r²SCAN predicts that NbVF₆ [#2] has a volume of 14.4 Å3/atom.
G0W0@r2SCAN predicts that Be₉Te₆Se₂Br₂ [#25] has a calculated Eg^G₀W₀ of 3.24 eV.
r2SCAN, with faces that a learned potential relaxed and DFT didn't predicts that PbSb2O6-type CaSb2O6 [P-31m] has an energy of formation of a 5 nm nanocrystal based on surface slabs optimised with an ML potential instead of DFT of -1.936 eV per atom.
r²SCAN gives Rb6Na2Nb2O9 [P-1] a volume of 20.0 Å3/atom.